DFT results

Task: estimate the r2SCAN with semicore states result for an O atom (bonded to 3 In and 1 Zn at 2.11 to 2.18 Å) in amorphous In-Ga-Zn oxide (In:Ga:Zn = 10:1:1) (defect-free, quenched sample 1) (remark: such values missed their lab check; a learned potential made the glass).
Answer: ¹⁷O quadrupolar coupling constant C_Q 1.71 MHz

Q: What does HSE06 on r2SCAN geometries give for an O atom (bonded to 3 Ga; 2.67 Å from the defect) (the higher in coupling of 2 such) at an O vacancy holding two H (charge 0; as two H on metals; the missing O was bonded to 3 Ga; nearest metals Ga at 1.8 Å, Ga at 1.8 Å, Ga at 2.5 Å, Ga at 3.1 Å and Ga at 3.5 Å) in amorphous Ga2O3 (a-Ga2O3) (remark: such values missed their lab check; a learned potential made the glass)?
A: The ¹⁷O quadrupolar coupling constant C_Q is 5.88 MHz.

Task: estimate the r2SCAN on HSE06 geometries result for N on O's site in α-quartz SiO2 in P3221 (charge +1, spin 1, about C1 symmetry) (remark: HSE06, which gave the structure, may spread the hole too far).
Answer: N↑ − N↓ summed over all N atoms 1.70 electrons, N↑ − N↓ summed over all O atoms 0.32 electrons and N↑ − N↓ summed over all Si atoms -0.02 electrons

Q: What does DFT-r2SCAN give for Mo/Si-terminated A15 Mo3Si(100) with a flat, clean surface (slab cell with in-plane area A = 95 Å^2) (remark: not checked against measurements)?
A: The k∥-conserving fraction of electron reflection is 1 and the electron interband reflection coefficient is 0.34.

Q: What does PBE0-D3(BJ)//ωB97X-D3(BJ) give for the gas-phase dissociative electron attachment e⁻ + Rh(PF3)2 → Rh(PF3) + PF3⁻ (remark: not checked against measurements)?
A: The thermochemical threshold at 0 K is 1.79 eV.

Task: estimate the PBEsol on rescaled r2SCAN geometries result for (100) cleavage with Bi replacing Si atoms at the fracture plane in Si in Fd-3m, #227 (Γ_Bi = 1.69 nm⁻² (1 per 4 primitive 2D cells), cell charge q = 0, cleaved between atomic planes spaced by 1.36 Å) (remark: not checked against measurements; may be of another magnetic state).
Answer: change in relaxed work of separation per Bi atom (bulk-to-surface segregation energy, negative if embrittling) -1.87 eV, relative change in relaxed cleavage energy compared with the pristine crystal -18.9 % and energy per unit cross-sectional area to cleave into two relaxed surfaces 2.17 J/m²

Task: estimate the PBEsol ΔSCF on r2SCAN+rVV10 geometries result for a C atom (bonded to H and 2 C) of intact adsorbed acetylacetone (enol) on clean (110)-oriented InP surface (surface coverage 0.68 nm⁻²) (remark: its lab check passed, but had no case like this; less sure, as electrons probably drifted into a level that the hole pulls down).
Answer: C 1s BE (vs. E_vac of the adsorbate-free surface, one-point calibration to experiment) 289.92 eV

Q: What does HSE06 on r2SCAN+rVV10 geometries give for P42/nmc tetragonal HfO2, La on 12.5% of cation sites, compensating O vacancies on 3.12% of O sites (unstressed, disorder represented by a single Hf28La4O62 quasirandom cell) (remark: the same calculation in r2SCAN+rVV10 missed its lab check; the tetragonal cell is distorted, and is tetragonal only on average; nearer to cubic than to tetragonal)?
A: The energy relative to the polar orthorhombic Pca2_1 phase is -15.1 meV per formula unit.